DFT results

InAl<sub>3</sub>As<sub>4</sub> (space group P-43m, cubic), Ir<sub>Al</sub> defect, alloy with ordered site occupancies by DD-RSH-CAM -> closest iridium–arsenic distance, charge state -1 2.40 angstrom, iridium displacement from the lattice site in the -1 charge state 0.20 angstrom, closest iridium–arsenic distance, charge state -2 2.42 angstrom, iridium displacement from the lattice site in the -2 charge state 0.17 angstrom